Q: What does r2SCAN meta-GGA give for a random substitutional alloy of SrGdYO4 (space group Pnma)?
A: The heat of formation is -3.6 eV atom⁻¹.

Task: estimate the r2SCAN meta-GGA result for a random substitutional alloy of PtPdAl3 (space group P-3m1).
Answer: heat of formation -0.9 eV atom⁻¹